Calculated properties

compound & system & method & remark & result \\
\hline
In-Ga-Zn oxide (amorphous, 2:1:3 metal atomic ratio) & O atom (bonded to 2 In, 1 Ga and 1 Zn; 2.99 Å from the defect) at an O vacancy holding one H (charge +1; as H on metal; the missing O was bonded to 1 In, 2 Ga and 1 Zn; nearest metals Ga at 1.8 Å, Zn at 2.0 Å, Ga at 2.3 Å, In at 2.6 Å and In at 3.3 Å) & HSE06 on r2SCAN geometries & such values missed their lab check; a learned potential made the glass & C_Q(¹⁷O) 2.66 MHz \\
gas-phase reaction SiBr(NMe2)3 → Si(NMe2)3 + Br & - & a collision-limit estimate on r2SCAN-D4//PBE0-D3(BJ) & not checked against measurements & log10 of the upper-bound first-order rate constant (s⁻¹) in the high-pressure limit at 200 °C -28.2; log10 of the upper-bound first-order rate constant (s⁻¹) in the high-pressure limit at 300 °C -20.4; log10 of the upper-bound first-order rate constant (s⁻¹) in the high-pressure limit at 400 °C -14.9 \\
F-covered monoclinic ZrO2(-111), 18.0 F atoms/nm² & reaction Zr(OCH3)* + F* + CH3OH(g) → Zr(OCH3)2* + HF(g) at a top Zr atom (originally bonded to already come out onto the surface, 6.4 Å from its site, and has 6 F), reconstructed surface, 1.33 nm² cell & r2SCAN+rVV10 & not checked against measurements; includes a rearrangement of the surface; the surface has many rebuilt forms, and lower ones may exist; the surface is metastable, as it has a lower form & ΔE of ligand uptake -0.02 eV \\
aluminum incorporated at one Si lattice site 1.9 Å beneath the PtSi(011) surface (Si-terminated) & indexed with b < a < c & r2SCAN+rVV10 on rescaled rev-vdW-DF2 geometries & the same calculation in rev-vdW-DF2 missed its lab check on pure metals & formation energy of substitutional Al on the Si site (referenced to the elemental solids) -0.60 eV; solute segregation energy (zero at the corresponding site 5.1 Å deep, negative where this site is more stable) 0.29 eV \\